Calculations on Al2Cd5ZnPt8 [Amm2, No. 38] with r²SCAN+SOC (remark: doubtful: it includes the strain energy of another functional's geometry) yield an energy of mixing from Pt4Zn3Al and Pt4Cd3Al in the I4/mmm structure of 28.90 meV/atom.